Calculated properties

In2Ga3AlSb6 (space group No. 156), neutral Al antisite on the In site (Al_In) (site 1 of 2), 36 atoms per supercell, pure elements as reference | DFT (LDA) | E_f: -0.22 eV
ordered Sn0.25Ge0.75O2 (space group No. 65), neutral missing O atom (v_O) (site 2 of 3), 24 atoms per supercell, pure elements as reference | MACE-MPA-0 (machine-learned potential) | E_f: 4.21 eV
B2 ZrRu, neutral H interstitial (H_i), supercell of 32 atoms, under zirconium-rich conditions | PET-OMat-S (machine-learned potential) | E_f: 0.03 eV
Mg4P2Se (space group P4/mmm), neutral Mg vacancy (next to 2 P and 2 Se), 28-atom cell, from the pure elements | rSCAN (remark: doubtful: it includes the strain energy of another functional's geometry) | E_f: 2.17 eV
indium monoantimonide, neutral In antisite on the Sb site (In_Sb), supercell of 32 atoms, under antimony-rich conditions | DFT-PBE (remark: doubtful) | E_f: 1.34 eV
stishovite (silicon(IV) oxide), neutral O interstitial (O_i), supercell of 24 atoms, under silicon-rich conditions | PBEsol+D3(BJ) (remark: doubtful: it includes the strain energy of another functional's geometry) | E_f: 9.33 eV
Cs2PtI6 (space group Fm-3m), neutral Pt interstitial, 36-atom cell, from the pure elements | MACE-MPA-0 (machine-learned potential) | E_f: 0.46 eV
GaAl3B2As6 (space group Cm), neutral As vacancy (site 2 of 6), 36-atom cell, from the pure elements | SevenNet-0 (machine-learned potential) | E_f: 2.05 eV
Pb3C2Ge (space group No. 156), neutral missing Ge atom (v_Ge), 24 atoms per supercell, pure elements as reference | PBEsol+D3(BJ) (remark: doubtful: it includes the strain energy of another functional's geometry) | E_f: -0.87 eV
LiNiAl2 (space group No. 225), neutral missing Ni atom (v_Ni), 32 atoms per supercell, pure elements as reference | SevenNet-0 (machine-learned potential) | E_f: 1.95 eV
TiSiO4 (space group I-4), neutral Ti vacancy, 24-atom cell, from the pure elements | MACE-MPA-0 (machine-learned potential) | E_f: 16.98 eV
SnPtTeSSe2, neutral missing Te atom (v_Te) in a sheet, 36 atoms per supercell, pure elements as reference | DFT-PBEsol | E_f: 1.63 eV